When Ba3SiS5 (space group P-43m) is calculated with r2SCAN, the E_f is -1.91 eV/atom.